RhAcSi3 (103) (space group I4mm)
functional: DFT-r2SCAN
surface energy: 1.30 J/m2

Cd15PbGe8Si8P32 (space group P1), (011) surface
functional: DFT-r2SCAN
surface energy: 0.72 J/m2

full-Heusler TiCo2Ge (110)
functional: DFT-r2SCAN
surface energy: 2.20 J/m2

BAs (11-26) (space group R-3m)
functional: r2SCAN+rVV10
surface energy: 1.50 J/m2

Mo3W5Zr4 (01-12) (space group R-3m)
functional: DFT-r2SCAN
surface energy: 3.07 J/m2

Nb2Hf7C8As2 (0001) (space group P-3m1)
functional: r2SCAN+rVV10
surface energy: 0.27 J/m2

P4O6 (101) (space group P21/m)
functional: r2SCAN+rVV10
surface energy: 0.11 J/m2

AlGaNbGe (001) (space group I-4m2)
functional: DFT-r2SCAN
surface energy: 0.78 J/m2

AuBa3O4 (010) (space group Pmma)
functional: DFT-r2SCAN
surface energy: 0.54 J/m2

AlGa2N3 (310) (space group Cmc21)
functional: r2SCAN+rVV10
surface energy: 2.26 J/m2

NiAs2O4 (space group P42/mbc), (100) surface
functional: r2SCAN+U+rVV10
surface energy: 0.68 J/m2

BiSe2 (11-20) (space group P-3m1)
functional: r2SCAN+rVV10
surface energy: 0.23 J/m2

TiTaAuN (space group R-3m), (0001) surface
functional: DFT-r2SCAN
surface energy: 1.09 J/m2

RhHg4 (space group Im-3m), (100) surface
functional: r2SCAN+rVV10
surface energy: 1.06 J/m2

Cs2C2O4 (space group Pbam), (201) surface
functional: DFT-r2SCAN
surface energy: 0.19 J/m2

Ga2SrS4 (010) (space group Fddd)
functional: r2SCAN+rVV10
surface energy: 0.66 J/m2